Calculated properties

Task: estimate the HISS result for rhombohedral Al2 N5 Sc2 Y1 (R3m).
Answer: calculated band gap 1.7 eV